Calculations on the (11-20) facet of As1 B4 P3 (P3m1) (4.8 Å slab) with PET-MAD-S 1.6+D3(BJ) (machine-learned potential) yield a surface energy of 1.92 J/m².
Calculations on the (001) facet of Bi1 In1 Se3 (Pnma) (13.5 Å slab) with DFT-LDA (remark: doubtful: it includes the strain energy of another functional's geometry) yield a surface energy of 0.16 J/m².
Calculations on the (010) facet of Al1 Ge1 P1 Sr2 (P21/m) (12.7 Å slab) with HISS (remark: doubtful: it includes the strain energy of another functional's geometry) yield a surface energy of 0.91 J/m².
With DFT (r2SCAN), we obtain for the (001) facet of B2 Nb1 Ni1 (Pnma) (4.1 Å slab) a surface energy of 3.03 J/m².
With EAM (force field), we obtain for the (100) facet of Co3 Ta1 (I4/mmm) (7.2 Å slab) a surface energy of 2.21 J/m².
Calculations on the (100) facet of Mg2 O3 Sr1 (Immm) (8.3 Å slab) with r2SCAN+D3(BJ)-ATM yield a surface energy of 1.72 J/m².
With EAM (force field), we obtain for the (110) facet of Co1 Fe1 Ni4 Pt4 (P4mm) (5.6 Å slab) a surface energy of 2.38 J/m².
With vdW-DF, we obtain for the (001) surface of GaO (P41212) (13.5 Å film) (remark: doubtful: it includes the strain energy of another functional's geometry) a surface energy of 1.44 J/m².
With SevenNet-0 (machine-learned potential), we obtain for the (110) facet of Al2 Ir2 Ni1 Ru3 (P4/mmm) (9.6 Å slab) a surface energy of 2.19 J/m².
Calculations on the (100) facet of Se5 Te1 (C2) (5.3 Å slab) with DFT (PBEsol) yield a surface energy of 0.26 J/m².
With DFT (r2SCAN), we obtain for the (10-10) surface of Hf3RhAu2Al3 (P-62m) (17.3 Å film) a surface energy of 2.05 J/m².
Calculations on the (110) facet of L21 VNi2Al (8.1 Å slab) with DFT-LDA (remark: doubtful: it includes the strain energy of another functional's geometry) yield a surface energy of 2.28 J/m².
Calculations on the (100) facet of Cs1 Na1 Po1 (P4/nmm) (8.0 Å slab) with HSEsol (remark: doubtful: it includes the strain energy of another functional's geometry) yield a surface energy of 0.28 J/m².
Calculations on the (0001) facet of Al6 Ni1 (R-3) (11.2 Å slab) with PET-OMat-S (machine-learned potential) yield a surface energy of 0.80 J/m².
Calculations on the (100) facet of Ge1 S3 Sc4 (I4/mmm) (13.1 Å slab) with hybrid DFT (HSE06) (remark: doubtful: it includes the strain energy of another functional's geometry) yield a surface energy of 0.66 J/m².
Calculations on the (100) facet of Au1 I7 Pb2 (P-1) (17.3 Å slab) with r2SCAN+SOC (remark: doubtful: it includes the strain energy of another functional's geometry) yield a surface energy of 0.08 J/m².
Calculations on the (10-11) surface of IrRh4 (R-3m) (6.9 Å film) with DFT (PBEsol) yield a surface energy of 2.91 J/m².
Calculations on the (001) facet of Cu6 Ge1 Zn5 (P2/m) (19.1 Å slab) with DFT (PBEsol) yield a surface energy of 1.25 J/m².
With SevenNet-l3i5 (machine-learned potential), we obtain for the (010) facet of Ba2 Ca1 Mo1 O6 (C2/m) (8.8 Å slab) a surface energy of 0.87 J/m².
With SevenNet-l3i5 (machine-learned potential), we obtain for the (11-20) facet of Cd1 Pb2 S5 Sn2 (R-3m) (8.1 Å slab) a surface energy of 0.12 J/m².
Calculations on the (10-10) facet of Ag1 Sc6 Zr2 (P-62m) (21.8 Å slab) with BEEF-vdW (remark: doubtful: it includes the strain energy of another functional's geometry) yield a surface energy of 1.55 J/m².
With DFT (PBEsol), we obtain for the (100) facet of epsilon-HFeO2 (Pmn21) (8.3 Å slab) (remark: doubtful: two programs disagree under PBEsol) a surface energy of 1.63 J/m². In the lab, HFeO2 (lepidocrocite (γ), Cmcm) shows a mean surface energy of 0.62 J/m² (surface enthalpy, unhydrated surface).
Calculations on the (100) facet of Cd3 Hg2 Te5 (Imm2) (9.2 Å slab) with DFT (r2SCAN) yield a surface energy of 0.21 J/m².
Calculations on the (100) facet of As1 S2 Y3 (Immm) (5.9 Å slab) with DFT (r2SCAN) yield a surface energy of 1.26 J/m².